compound, system, method, remark, result
elementary step CH3CH2CH2CH2* + * → CH3CH2CH2CH* + H* on Ni2Al3(10-11) with Al termination, -, harmonic transition-state theory on RPBE//rev-vdW-DF2, -, "log10(k_f/s⁻¹) at 200 °C -0.1; log10(k_f/s⁻¹) at 300 °C 2.2; log10(k_f/s⁻¹) at 400 °C 3.8; log10 of the site-normalized backward rate constant in s⁻¹ at unit coverages, 300 °C 0.7"
elementary step CH3NH2* → CH2NH2* + H* on D0₂₃-type ZrAl3(110) with Al termination, -, harmonic transition-state theory on RPBE//rev-vdW-DF2, -, "log10(k_f/s⁻¹) at 200 °C -3.2; log10(k_f/s⁻¹) at 300 °C -0.4; log10(k_f/s⁻¹) at 400 °C 1.5; log10 of the site-normalized backward rate constant in s⁻¹ at unit coverages, 300 °C -0.5; base-10 logarithm of the reactive sticking coefficient at 300 °C -11.8"
the reaction Ta(CH3)3Cl2* → Ta(CH3)3Cl* + Cl* on Al-terminated Al3Ta(110) precovered with 3.6 CH3CH(CH2)CH3 per nm², 1.4 nm² cell, harmonic transition-state theory on RPBE//rev-vdW-DF2, "the barrier may be too high, as the path starts above the reactants' lowest state; the saddle has no imaginary mode on a rigid slab; the layer rearranges into a higher form than its reference, and a lower one may exist; may be too fast, as any rise to the separated fragments isn't counted; the reactant is unbound in this method, so this means little", log10(k_f/s⁻¹) at 200 °C -1.1; log10(k_f/s⁻¹) at 300 °C 1.4; log10(k_f/s⁻¹) at 400 °C 3.2
the reaction SiCl3OC(CH3)(CHC(CH3)(O))* → acac* + SiCl3* on Ni/Si-terminated NiSi(010) (axes b < a < c), acac: acetylacetonate, harmonic transition-state theory on RPBE//rev-vdW-DF2, "a lower, chelated state may have been missed; the path may rise further; may include a sideways shift of the top layer, which this method favours; only an estimate, as no saddle converged", log10(k_f/s⁻¹) at 200 °C 7.3; log10(k_f/s⁻¹) at 300 °C 8.2; log10(k_f/s⁻¹) at 400 °C 8.9